Q: What does LC-ωPBE give for GaIrTiSr [F4̄3m]?
A: The calculated smallest direct gap is 6.045 eV.

Task: estimate the r2SCAN result for Ga₇P₃N₂Sb₂ [R3m].
Answer: calculated band gap 0.0 eV